First-principles data

| formula | space group | case | method | remark | result |
|---|---|---|---|---|---|
| (10-10) face of GaN with one F adsorbed on each topmost Ga site and one H on each topmost N site | - | etch step *NH + HBr(g) → Br (on 1 Ga) + *NH-H (HBr splitting its H-Br bond), 0.99 nm² supercell | transition-state theory on HSE06-D3(BJ)//r²SCAN+rVV10 | not checked against measurements | common logarithm of the rate in s⁻¹ per empty site for crossing the barrier from the gas at 1 Torr and 25 °C -22.5; common logarithm of the rate in s⁻¹ per empty site for crossing the barrier from the gas at 1 Torr and 250 °C -11.8; common logarithm of the rate in s⁻¹ per empty site for crossing the barrier from the gas at 1 Torr and 600 °C -6.0; log10 of the forward rate constant (s⁻¹) at 25 °C, starting from the adsorbed reactant -21.1; log10 of the forward rate constant (s⁻¹) at 250 °C, starting from the adsorbed reactant -7.1; log10 of the forward rate constant (s⁻¹) at 600 °C, starting from the adsorbed reactant 0.4 |
| Ni2Si | Pnma | off-center H on Ni's site, the 4c Ni site whose nearest neighbor is Si at 2.29 Å | r²SCAN | not checked against measurements | defect formation energy relative to the lowest-energy H site at the Ni-rich limit where a native defect becomes spontaneous 1.58 eV; defect formation energy relative to the lowest-energy H site at the Si-rich limit where a native defect becomes spontaneous 0.06 eV; E_f − E_f,min for H sites at mid-range chemical potentials 0.29 eV |
| F on O's site in amorphous In-Ga-Zn oxide (In:Ga:Zn = 1:1:2) | - | charge -1, as a fluoride ion, with two electrons trapped near it, with F bonded to Ga at 1.94 Å, In at 2.22 Å | r²SCAN | a learned potential made the glass; the ion has left its site, so it's more like an interstitial near a neutral vacancy | ω_max of the defect (harmonic, host fixed) 404 1/cm; atoms-in-molecules (AIM) charge on that fluorine atom -0.80 e |
| gas-phase reaction SiCp(NMe2)3 → SiCp(NMe2)2 + NMe2 | - | - | a collision-limit estimate on PBE0-D3(BJ) | not checked against measurements | common logarithm of an upper bound on the high-pressure-limit rate constant in s⁻¹ at 200 °C -20.9; common logarithm of an upper bound on the high-pressure-limit rate constant in s⁻¹ at 300 °C -13.6; common logarithm of an upper bound on the high-pressure-limit rate constant in s⁻¹ at 400 °C -8.5 |
| amorphous SiO2 with 4.1 OH per nm² | - | reaction O-SiMe2(NMe2)* + H2O → O-SiMe2(OH)* + HNMe2 (co-reactant's ligand exchange; following O-H* + SiMe2(NMe2)2 → O-SiMe2(NMe2)* + HNMe2; the grafted Si is bonded to one O of the surface), 1.45 nm² cell | ωB97M-V//r²SCAN+rVV10 | not checked against measurements; one patch of a glass that a learned potential made | adsorption energy prior to reaction, negative for binding -0.53 eV; energy of the separated products relative to the separated reactants -0.43 eV; energy of the adsorbed products relative to the separated reactants, before desorption -0.80 eV; desorption energy of the gaseous product 0.37 eV |
| thermal ALD of CoSi2 on Si-terminated CoSi2(111) from Co(iPr-dad)2, then SiH3N(CH3)2 | - | doses: 10 Pa for 2 s then 100 Pa for 10 s, with 5 s purges, iPr-dad: 1,4-diisopropyl-1,4-diazabutadiene | a mean-field microkinetic model on RPBE//rev-vdW-DF2 (worse than guessing on published processes) | this model missed its lab check; growth from the precursor alone may be false; the model has no sink for the precursor's carbon, so any that stays limits growth; no growth of CoSi2; that may be false, as this functional puts deposition too far uphill | net Co GPC at 400 °C 0.00 atoms/nm²; net Si GPC at 400 °C 0.00 atoms/nm² |
| baddeleyite-type hafnium oxide | - | interstitial fluorine | HSE06 | a lower state may be missing; this method missed its lab check | lowest stable charge state q -1 e |
| gas-phase dissociative ionization e⁻ + i-Si4H10 → SiH(SiH3)2 + SiH3⁺ + 2 e⁻ | - | - | PBE0-D3(BJ)//ωB97X-D3(BJ) | not checked against measurements | thermodynamic energy threshold E_thr at 0 K 11.30 eV |
| hydrogen-passivated silicon (001) 2×1 surface at −3.0% strain parallel to the surface | - | reaction H* + H* → H2(g) (recombinative desorption; both atoms leave one Si atom) with both atoms from the first of two neighbouring top atoms that aren't dimerised (SiH-H and SiH-H), surface cell area 2.22 nm² | ωB97M-V//r²SCAN+rVV10 with a CCSD(T) cluster correction | r2SCAN+rVV10 missed its lab check on barriers | E_act 2.17 eV; ΔE‡_rev (adsorbed products) 0.42 eV; effective energy barrier including the desorption step (largest climb from any state to any later state) 2.17 eV |
| decomposition step of surface-bound cyclic C(CHCH3)CHCHCHCHCH to cyclic C(CHCH2)CHCHCHCHCH plus adsorbed H on Mo(111) | - | - | harmonic transition-state theory on r²SCAN+rVV10//rev-vdW-DF2 | the same calculation in rev-vdW-DF2 missed its lab check on barriers | log₁₀ of the forward rate constant kf (s⁻¹) at 200 °C 10.5; log₁₀ of the forward rate constant kf (s⁻¹) at 300 °C 11.0; log₁₀ of the forward rate constant kf (s⁻¹) at 400 °C 11.3; base-10 logarithm of the per-site reverse rate constant in s⁻¹ at 300 °C and unit coverages 4.8 |
| bare NiSi (010) substrate (Pnma axes, b < a, c) | - | C atom (bonded to H and 2 C, and to Si of the surface) of intact adsorbed CoCp(CO)2, areal coverage of 0.89 per square nanometer | PBEsol ΔSCF on r²SCAN+rVV10 geometries | not checked against measurements; the thin slab distorts; the surface is metastable, as it has a lower form; partly dissociated, with a bond stretched by over 18%; a bond of the surface opens | core-level C 1s binding-energy shift (relative to C bonded to H, 2 C and Co in gaseous CoCp(CO)2, after adding the adsorbate-free surface's work function) -1.93 eV |
| gaseous GeCl2(NMe3) | - | name: dichloro(trimethylamine)germanium | binary-encounter-Bethe (BEB) theory on Hartree-Fock orbitals with an ωB97M-V threshold | not checked against measurements | electron-impact total ionization cross section (TICS) at 70 eV 19.8 Å²; electron-impact total ionization cross section (TICS) at 100 eV 19.0 Å²; electron-impact total ionization cross section (TICS) at 200 eV 14.8 Å²; electron-impact total ionization cross section (TICS) at 500 eV 8.54 Å²; electron-impact total ionization cross section (TICS) at 1000 eV 5.14 Å² |
| CH2CHCCH on Ir(211) | - | - | RPBE//rev-vdW-DF2 | the same calculation in rev-vdW-DF2 missed its lab check | binding energy to the surface (negative if bound) -2.85 eV; formation energy relative to CH4(g) and H2(g) 4.27 eV |
| bixbyite In2O3 | Ia-3 | Al on In's site next to C on O's site, charge +2, C1 symmetry | r²SCAN | the structure may be metastable in r2SCAN | mean C–O distance (defect C to 2 O neighbours) 1.284 Å; mean Al–O distance (defect Al to 3 O neighbours) 1.777 Å; total spin moment m_spin 0 Bohr magnetons |
| interstitial O at the coincidence interface of Al3Sc(111) with two sheets of graphene | - | one solute atom per 0.87 nm², matched at 3:16 surface cells, rotated by 30°, graphene strained by 1.8% and 1.8% | rev-vdW-DF2 | not checked against measurements; an idealized interface, with no sites tried inside the graphene | ground-state-site segregation energy from an interstitial site in bulk Al3Sc (negative if energetically favourable) -1.43 eV |
| monoclinic zirconia | P2_1/c | defect pair of oxygen-site nitrogen and oxygen-site carbon, most favourable atomic arrangement for each defect charge | r²SCAN | not checked against measurements | Ω_rel for q = +3 with EF at the valence-band maximum 3.0 Å³; relaxation volume at charge +3, Fermi level at the bottom of the conduction band 3.3 Å³; dE_f/dε_∥ ((001) biaxial strain, tension positive, charge state +3, EF = E_VBM) -63 meV/%; formation energy change per unit tensile strain under [100] uniaxial stress, q = +3, EF at the valence band maximum 47 meV/% |
| the gas-phase reaction SnCp2 + H2O → SnCp(OH) + CpH | - | - | PBE0-D3(BJ) | not checked against measurements | enthalpy change of the reaction at 298 K 31.9 kJ/mol; entropy of reaction, ΔS_rxn (T = 298 K, P = 1 bar) 35 J/(mol K) |
| the aqueous oxidation of the Ge-Si bond of GeH(OH)2-SiH3 (a cluster model of SiGe) by H2O2 | - | 3 further explicit waters, etchant at 1 mol/L, multistep oxidation | ωB97M-V/SMD//B3LYP-D4 | this method missed its lab check | ΔG of the reactant complex vs. separated reactants (25 °C) 20.8 kJ/mol; ΔG for forming the first intermediate from the separated reactants at 25 °C, prior to bond cleavage 82.2 kJ/mol; free energy of the second transition state (Ge–Si bond breaking and hydrogen transfer) with respect to the isolated reactants at 25 °C 87.9 kJ/mol; G_rel of Int2 (bond cleaved without replacement, T = 25 °C, isolated reactants as zero) 27.2 kJ/mol; Gibbs energy of the third intermediate relative to the separated reactants (with the bond broken and nothing in its place, 25 °C) 33.8 kJ/mol; Gibbs energy of the fourth transition state relative to the separated reactants (Si-O breaks and 3 H transfers, 25 °C) 58.2 kJ/mol |
| anatase titanium dioxide | I4_1/amd | titanium-site antimony | r²SCAN | - | nearest-neighbour Sb–O distance, charge state +1 1.95 Å; off-center displacement of Sb (charge state +1) 0.01 Å |
| cubic yttrium oxide | - | oxygen-site arsenic | HSE06 | an unsure finite-size correction; the host's gap may be too narrow; not checked against measurements | trap level Et − Ev (3+/5+) 1.95 eV; trap depth Ec − Et (3+/5+) 3.70 eV |
| solid Ta(C9H20N3)(NMe2)4 (C9H20N3 has SMILES CCN=C([N-]C(C)(C)C)N(C)C) | - | molecular solid, space group: P21/c, formula units per primitive cell: 4 | rev-vdW-DF2 | this method missed its lab check on differences between like compounds; melting and decomposition are ignored; this method overstates metal-organics' vapor pressures, on average over tenfold; this functional's sublimation energies depend on the pseudopotentials | decimal logarithm of the saturated vapour pressure in Pa at 25 °C -4.8; decimal logarithm of the saturated vapour pressure in Pa at 125 °C 0.6; decimal logarithm of the saturated vapour pressure in Pa at 175 °C 2.4; decimal logarithm of the saturated vapour pressure in Pa at 225 °C 3.8; sublimation point at 1 Torr 441 K |
| gaseous SiHFBr | - | name: bromofluorosilyl radical | binary-encounter-Bethe (BEB) theory on Hartree-Fock orbitals with an ωB97M-V threshold | not checked against measurements | Maxwellian electron-impact ionization rate coefficient at Te = 2 eV 2.4e-16 m³/s; Maxwellian electron-impact ionization rate coefficient at Te = 3 eV 1.8e-15 m³/s; Maxwellian electron-impact ionization rate coefficient at Te = 5 eV 1.1e-14 m³/s; Maxwellian electron-impact ionization rate coefficient at Te = 10 eV 5.7e-14 m³/s |
| zero-bias MIM junction of FE Hf0.5Zr0.5O2(001) (Pca2_1) with W(110) on both sides | - | 8 cation planes thick, ordered alloy, bcc W strained to fit the film, abrupt single-domain model, polarization counted from cubic fluorite, with Nb in place of all the outermost cations and 1/2 O added for each outermost cation at its top interface, polarized away from the top interface, at the interface that the polarization points away from | r²SCAN+rVV10 | not checked against measurements | N_contacts/A for O(film)–W(electrode) 24.0 per nm²; shortest contact distance between film O and electrode W atoms 2.00 Å; average O(film)–W(electrode) contact distance 2.15 Å; N_contacts/A for Nb(film)–W(electrode) 22.7 per nm²; shortest contact distance between film Nb and electrode W atoms 2.68 Å; average Nb(film)–W(electrode) contact distance 3.27 Å |
| silicon-doped ZrO2, monoclinic P21/c polymorph, 6.25% cation-site doping | - | coherent with the (001) plane of the polar phase at -2% biaxial strain, in its own most stable orientation, one SQS supercell (Zr30Si2O64) | r²SCAN+rVV10 | the monoclinic phase is strongly distorted | average Bader charge of Si 3.29 e; average Bader charge of Zr 2.68 e; average Bader charge of O -1.36 e |